{"formula": "amorphous Al2O3 with 7.2 F atoms/nm²", "case": "Al atom (bonded to O and 2 C, and to F of the surface) of intact adsorbed AlMe2(OiPr), θ = 0.90 nm⁻²", "xc": "HSE06 ΔSCF on r²SCAN+rVV10 geometries", "remark": "its lab check passed, but had no case like this; one small patch, and a learned potential made the glass; the surface is metastable, as it has a lower form; a bond of the surface opens", "Al 2p3/2 chemical shift referenced to the substrate's own Al 2p3/2 line [eV]": -1.35}
{"formula": "AlN(0001) surface with three F atoms per four surface Al atoms", "case": "surface Al atom (bonded to F and 3 N; 1.8 Å below the adsorbate-free surface's top heavy atom; Al-F 1.66 Å, Al-N 1.88 to 1.91 Å) beside intact adsorbed Hf(NMe2)4, θ = 1.00 nm⁻²", "xc": "HSE06 ΔSCF on r²SCAN+rVV10 geometries", "remark": "its lab check passed, but had no case like this; the slab has an unscreened polarization field; partly dissociated, with a bond stretched by over 18%; the slab's own field lowers the top's lines by roughly 0.55 eV against the substrate's; a bond of the surface opens", "Al 2p3/2 chemical shift referenced to the substrate's own Al 2p3/2 line [eV]": -0.38}